Computed values

Q: What does binary-encounter-Bethe (BEB) theory on G0W0 levels//ωB97X-D3(BJ) give for gaseous IrS2 (name: iridium disulfide) (remark: not checked against measurements; spin-contaminated)?
A: The maximum total electron-impact ionization cross section is 14.1 Å² and the electron energy at the ionization cross section maximum is 64 eV.

Q: What does binary-encounter-Bethe (BEB) theory on G0W0 levels//ωB97X-D3(BJ) give for gaseous InMe2(NH2) (name: amidodimethylindium) (remark: this method missed its lab check)?
A: The maximum total electron-impact ionization cross section is 14.2 Å².

Task: estimate the binary-encounter-Bethe (BEB) theory on Hartree-Fock orbitals with an ωB97M-V threshold result for gaseous As(vinyl)2 (name: divinylarsenic) (remark: this method missed its lab check).
Answer: maximum total electron-impact ionization cross section 13.5 Å²

Task: estimate the binary-encounter-Bethe (BEB) theory on Hartree-Fock orbitals with an ωB97M-V threshold result for gaseous Si(CF3)F2 (name: difluoro(trifluoromethyl)silicon) (remark: this method missed its lab check).
Answer: maximum total electron-impact ionization cross section 8.18 Å²

Task: estimate the binary-encounter-Bethe (BEB) theory on G0W0 levels//ωB97X-D3(BJ) result for gaseous As(NCO)3 (name: tris(isocyanato)arsine) (remark: this method missed its lab check).
Answer: maximum total electron-impact ionization cross section 16.6 Å²

Q: What does binary-encounter-Bethe (BEB) theory on G0W0 levels//ωB97X-D3(BJ) give for gaseous SiMeI2 (name: diiodo(methyl)silicon) (remark: this method missed its lab check)?
A: The maximum total electron-impact ionization cross section is 18.0 Å².

Q: What does binary-encounter-Bethe (BEB) theory on G0W0 levels//ωB97X-D3(BJ) give for gaseous SnMeF2 (name: difluoro(methyl)tin) (remark: this method missed its lab check)?
A: The maximum total electron-impact ionization cross section is 8.92 Å².

Q: What does binary-encounter-Bethe (BEB) theory on Hartree-Fock orbitals with an ωB97M-V threshold give for gaseous GaMe(NMe2)2 (name: bis(dimethylamido)(methyl)gallium) (remark: this method missed its lab check)?
A: The maximum total electron-impact ionization cross section is 21.4 Å².

Task: estimate the binary-encounter-Bethe (BEB) theory on G0W0 levels//ωB97X-D3(BJ) result for gaseous AlFCl2 (name: dichlorofluoroaluminium) (remark: this method missed its lab check).
Answer: maximum total electron-impact ionization cross section 9.76 Å²

Q: What does binary-encounter-Bethe (BEB) theory on G0W0 levels//ωB97X-D3(BJ) give for gaseous Ir(CNMe) (name: (methyl isocyanide)iridium) (remark: not checked against measurements)?
A: The maximum total electron-impact ionization cross section is 16.1 Å² and the electron energy at the ionization cross section maximum is 66 eV.

Q: What does binary-encounter-Bethe (BEB) theory on Hartree-Fock orbitals with an ωB97M-V threshold give for gaseous InMe2(OSiMe3) (name: dimethyl(trimethylsiloxo)indium) (remark: this method missed its lab check)?
A: The maximum total electron-impact ionization cross section is 23.5 Å².

Q: What does binary-encounter-Bethe (BEB) theory on G0W0 levels//ωB97X-D3(BJ) give for gaseous MoBr5 (name: molybdenum pentabromide) (remark: not checked against measurements)?
A: The maximum total electron-impact ionization cross section is 27.0 Å² and the electron energy at the ionization cross section maximum is 61 eV.

Task: estimate the binary-encounter-Bethe (BEB) theory on G0W0 levels//ωB97X-D3(BJ) result for gaseous RuCp(SiH3)(CO)2 (name: dicarbonyl(cyclopentadienyl)(silyl)ruthenium) (remark: not checked against measurements).
Answer: maximum total electron-impact ionization cross section 28.0 Å² and electron energy at the ionization cross section maximum 75 eV

Q: What does binary-encounter-Bethe (BEB) theory on Hartree-Fock orbitals with an ωB97M-V threshold give for gaseous ZnEt(NEt2) (name: (diethylamido)(ethyl)zinc) (remark: this method missed its lab check)?
A: The maximum total electron-impact ionization cross section is 21.5 Å².

Task: estimate the binary-encounter-Bethe (BEB) theory on Hartree-Fock orbitals with an ωB97M-V threshold result for gaseous In(NCO)3 (name: tris(isocyanato)indium) (remark: this method missed its lab check).
Answer: maximum total electron-impact ionization cross section 14.9 Å²

Q: What does binary-encounter-Bethe (BEB) theory on G0W0 levels//ωB97X-D3(BJ) give for gaseous SiHFBr (name: bromofluorosilyl radical) (remark: this method missed its lab check)?
A: The maximum total electron-impact ionization cross section is 8.48 Å².